1. N in an interstitial site of the Σ3 (111)[1-10] symmetrical tilt boundary in CsCl-structured IrAl, one solute atom per 0.62 nm²: r²SCAN (remark: not checked against measurements) interstitial segregation energy from bulk IrAl at the lowest-energy segregation site (negative if exothermic) -2.29 eV
2. interstitial N at the coincidence interface of IrAl(110) with O-terminated α-quartz SiO2(0001), one solute atom per 1.27 nm², matched at 10:6 surface cells, rotated by 0°, SiO2 strained by 1.4% and -0.6%: GGA-PBEsol (remark: not checked against measurements; an idealized interface, with no sites tried inside the SiO2; the partner has distorted) interstitial segregation energy from bulk IrAl at the lowest-energy segregation site (negative if exothermic) -3.20 eV